Simulation summary

Calculations on Ta5ScC6 [C2/m] with r2SCAN yield an interband imaginary permittivity ε″ at 0.5 eV of 78, an interband imaginary permittivity ε″ at 0.75 eV of 40, an interband imaginary permittivity ε″ at 1 eV of 18, an interband imaginary permittivity ε″ at 1.25 eV of 12, an interband imaginary permittivity ε″ at 1.5 eV of 9.8 and an interband imaginary permittivity ε″ at 2 eV of 6.7. With r2SCAN, we obtain for Ce2Si7 [Cmmm] an interband imaginary permittivity ε″ at 3 eV of 27 and an interband imaginary permittivity ε″ at 5 eV of 10.